cubic Co1 Si1 V1 [F-43m] by HSE06 (remark: doubtful) -> hole mass (harmonic mean over directions) 0.780 m_e
monoclinic Bi1 Mg4 N6 P1 [Cm] by PBEsol -> elastic Debye temperature 522.6 K
tetragonal Ag1 O4 Sr2 [I4/mmm] by MS-PBEl -> calculated band gap 0.00 eV
AlS [Pnnm] by DSH -> calculated smallest direct gap 3.163 eV